Calculated properties

Crystal & Space group & System & Theory & Remark & Result \\
\hline
corundum-type In2O3 & R-3c & interstitial Li & DFT-HSE06 & - & donor level (0/+1) above E$_v$ 2.72 eV; donor level (0/+1) below E$_c$ 0.02 eV \\
Ba(N3)2 & P21/m & (101) surface, ending in 2 N over N & DFT-r2SCAN & - & offset of occupied surface levels above the VB edge 0.43 eV; isotropic surface stress f (tensile positive) 0.0 N/m \\
SrZnPF & P4/nmm & Fe on Zn's site & r2SCAN with HSE06 band edges & - & photoluminescence linewidth at 300 K for recombination of a conduction-band electron with the defect in charge state +1 0.30 eV \\
BaAl$_4$O$_7$ & Pnma, no. 62 & K incorporated on the Ba sublattice & DFT-HSE06 & further charges may be stable & acceptor level (-1/0) above E$_v$ 0.62 eV; acceptor level (-1/0) below E$_c$ 5.41 eV \\